Computed values

We ran r2SCAN meta-GGA on Cd₂K₂STeSe (Cm) (+0.75% isotropic strain within the (001) plane) and found that its electron effective mass is 0.23 m_0.
We ran SG4 on C₈H₄N₂S₂ (P2₁/c) (at a pressure of 4 GPa) (remark: doubtful) and found that its electron effective mass is 3.90 m_0.
We ran DFT (PBEsol) on Ba₂NaO₆Cl (Fm3̄m) and found that its E_f is -1.41 eV/atom.
When TaHf7N4 (P3m1) (+1.6% biaxial strain in the (0001) plane) is calculated with HSE06 hybrid DFT, the calculated VBM–CBM gap is 0.00 eV.
We ran PET-MAD-S 1.6 (machine-learned potential) on Pb₂Mg₂SnSe₅ (lead magnesium tin selenide) (R3m) and found that its bulk modulus is 54 GPa.
When the Ni-Al compound NiAl₂ (C2/m) is calculated with LDA (VWN), the electronic DOS in a window of about ±0.2 eV centered on the Fermi energy is 0.422 states/eV per atom.
We ran DFT (PBEsol) on SrCoSb (P63/mmc) and found that its Hill shear modulus is 27.20 GPa, its polycrystalline Young's modulus (Hill) is 71.49 GPa, its elastic tensor component C11 is 127.1 GPa, its elastic tensor component C12 is 81.20 GPa, its elastic tensor component C13 is 34.43 GPa and its elastic tensor component C33 is 71.83 GPa.
We ran PET-OMat-S+D3(BJ) (machine-learned potential) on C₄H₁₂F₄O₂Se₂Sn₂ (P1̄) (at a pressure of 0.5 GPa) (remark: without LO-TO splitting) and found that its highest optical phonon frequency at Γ is 3109 cm^-1.
We ran r2SCAN+D3(BJ) on C₁₄H₄S₁₂ (P1̄) and found that its electron effective mass is 2.52 m_0.
We ran GW (G₀W₀@r2SCAN) on NbCsI₅Cl (P1) and found that its calculated VBM–CBM gap is 1.63 eV.
We ran TPSS on Hf3Zr3AgSb2 (P-62m) and found that its calculated VBM–CBM gap is 0.00 eV.
When RbPb₂F₅ (rubidium lead fluoride) (I4/mmm) is calculated with r2SCAN+rVV10, the bulk modulus is 38 GPa.
When LuAlH₆ (lutetium aluminum hydride) (R3̄m) (at a pressure of 8 GPa) is calculated with HSE06 hybrid DFT, the calculated VBM–CBM gap is 3.22 eV.
We ran DFT (PBEsol) on AlTlPo₂ (I4/mcm) and found that its bulk modulus is 28 GPa.
We ran r2SCAN+rVV10 on MoSTe (R-3m) (remark: doubtful: it includes the strain energy of another functional's geometry) and found that its E_f is -0.44 eV/atom.
We ran AM05 on ordered In₀.₄Al₀.₆As₀.₆Sb₀.₄ (Imm2) and found that its calculated E_g (direct) is 0.450 eV.
We ran DFT (PBEsol) on the Pt-Cu-Al compound PtCu₃Al (Imm2) (strained +2.25% in shear between [001] and [100]) and found that its electronic DOS in a window of about ±0.2 eV centered on the Fermi energy is 0.311 states/eV per atom, its strain energy per atom is 1.057 meV/atom and its τ_shear is 1.188 GPa.
We ran r2SCAN meta-GGA on Cd2La3YO8 (Amm2) and found that its E_f is -2.71 eV/atom.
We ran HSEsol on TiCr₂AlC₂ (titanium chromium aluminum carbide) (P6₃/mmc) and found that its calculated VBM–CBM gap is 0.00 eV.
When C₁₀H₈Cl₂F₂N₂Pt (P1̄) (at a pressure of 0.5 GPa) is calculated with HISS, the electron effective mass is 2.46 m_0.
When CaTlSbCl₆ (P312) (fixed CsCaSbCl₆ cell) is calculated with TASK (remark: doubtful), the reciprocal of the direction-averaged inverse hole effective mass is 3.869 m_0.
We ran r2SCAN-L on Mg₆Te₅Se (C2/m) (strained +2.4% in shear between [001] and [010]) and found that its calculated VBM–CBM gap is 0.84 eV.
We ran rMS-RPBEl on NpOs₂Si₂ (neptunium osmium silicide) (I4/mmm) and found that its magnetic moment is 0.61 Bohr magnetons per atom.
When mitrofanovite Pt₃Te₄ (R3̄m) is calculated with OFR2 (remark: doubtful: it includes the strain energy of another functional's geometry), the E_f is -0.41 eV/atom.